formula  symmetry  system  method  remark  net magnetic moment [μB per atom]
IrCs2F6  P-3m1, No. 164  -  PBEsol+SOC  doubtful  0.03
Cu7Co  P-6m2, No. 187  at the lattice parameters of AgCu7  r²SCAN  -  0.26
MnLiTl2H6  P-3m1, No. 164  at 2 GPa  HSE12s  -  0.20
NbTiCr2N4  P2/m, No. 10  parallel spins  HSE  -  0.42